First-principles data

DyFe2Si2 (I4/mmm, #139) | r2SCAN | nearest neighbours (Si–Si) 2.38 Å | nearest neighbours (Fe–Si) 2.39 Å | nearest neighbours (Dy–Si) 2.97 Å
NbVNi2 (P4/mmm, #123) | r2SCAN | nearest neighbours (Nb–V) 2.60 Å | nearest neighbours (Ni–Ni) 2.60 Å
Sr2Ca4Sb3F2 (I4/mmm, #139) | r2SCAN+rVV10 | nearest neighbours (Ca–F) 2.43 Å | nearest neighbours (Sr–F) 2.65 Å | nearest neighbours (Ca–Sb) 3.14 Å
LaMgNi (P-62m) | r2SCAN | nearest neighbours (Mg–Ni) 2.65 Å | nearest neighbours (La–Ni) 3.02 Å
SrTh(BO3)2 (R-3, #148) | r2SCAN | nearest neighbours (B–O) 1.38 Å | nearest neighbours (Th–O) 2.33 Å | nearest neighbours (Sr–O) 2.55 Å
La14CSb8O7 (P4bm, #100) | r2SCAN+rVV10 | nearest neighbours (La–O) 2.23 Å | nearest neighbours (La–C) 2.38 Å | nearest neighbours (La–Sb) 3.30 Å
Bi2O2BrCl (P4mm, #99) | r2SCAN+rVV10 | nearest neighbours (Bi–O) 2.31 Å | nearest neighbours (Bi–Cl) 3.06 Å | nearest neighbours (Bi–Br) 3.17 Å
VOF3 (P21/c, #14) | r2SCAN+rVV10 | nearest neighbours (V–O) 1.55 Å | nearest neighbours (V–F) 1.72 Å
quaternary Heusler FeCoRuSi | r2SCAN | nearest neighbours (Co–Si) 2.49 Å | nearest neighbours (Fe–Co) 2.49 Å | nearest neighbours (Fe–Ru) 2.49 Å
AcPSe (I4mm) | r2SCAN+rVV10 | nearest neighbours (P–P) 2.26 Å | nearest neighbours (Ac–Se) 3.08 Å
YMg3Sn6 (P21/m, #11) | r2SCAN | nearest neighbours (Sn–Sn) 2.89 Å | nearest neighbours (Mg–Sn) 2.93 Å | nearest neighbours (Y–Sn) 3.13 Å
LaYRh6B4 (Pmmm, #47) | r2SCAN | nearest neighbours (Rh–B) 2.21 Å | nearest neighbours (Y–Rh) 3.10 Å | nearest neighbours (La–La) 3.12 Å